DFT results

Formula, Symmetry, Case, Method, Remark, N(E) within ~0.2 eV of E_F [states/eV per atom]
RuCoNiGe6, "Imm2, #44", "(110) slab, t_film = 6.6 Å", PBEsol, doubtful, 0.432
Rh3Te4, "C2/m, #12", -, PBEsol, -, 0.585